First-principles data

With r²SCAN, we obtain for ilmenite-type magnesium metastannate a bulk modulus of 162 GPa.
With EAM (force field), we obtain for Co2Ni3Pt5Cu6 (space group P1, No. 1) a bulk modulus of 169 GPa.
Calculations on LaMnSbO6 (space group P312, No. 149) with PBEsol yield a bulk modulus of 148 GPa.
With r²SCAN, we obtain for V8CrW3 (space group C2/m, No. 12) a bulk modulus of 229 GPa.
With LDA, we obtain for Ca4Zn2Al (space group R-3m) a bulk modulus of 36 GPa.
With MACE-MPA-0 (machine-learned potential), we obtain for Be3HgS4 (space group P-43m, No. 215) a bulk modulus of 73 GPa.
With PET-OMat-S (machine-learned potential), we obtain for Co2Ni (space group I4/mmm, No. 139) a bulk modulus of 174 GPa.
Calculations on Mo5B2P (space group I4/mcm, No. 140) with r²SCAN yield a bulk modulus of 290 GPa.
Calculations on CaNi3PdGa6 (space group Amm2, No. 38) with PBEsol yield a bulk modulus of 118 GPa.
Calculations on Sc6PtSeS (space group P-6, No. 174) with SevenNet-0 (machine-learned potential) yield a bulk modulus of 100 GPa.
With PET-OMat-S (machine-learned potential), we obtain for Sr2AuN (space group R3m, No. 160) a bulk modulus of 42 GPa.
With rigid-ion Morse (force field), we obtain for rock-salt barium oxide a bulk modulus of 57 GPa. When BaO (Fm-3m) is measured, the bulk modulus is 72 GPa (rock salt, 280 K, adiabatic, Hill average of single-crystal constants, ultrasonic pulse).
With MACE-MPA-0 (machine-learned potential), we obtain for HfZrIr4Zn2 (space group I-4m2, No. 119) a bulk modulus of 208 GPa.
Calculations on barium platinate (space group C2/m, No. 12) with r²SCAN yield a bulk modulus of 84 GPa.
Calculations on KNa5P2 (space group P-6m2, No. 187) with PBEsol yield a bulk modulus of 23 GPa.
Calculations on RhPdZnGa (space group F-43m) with PET-MAD-S 1.6 (machine-learned potential) yield a bulk modulus of 167 GPa.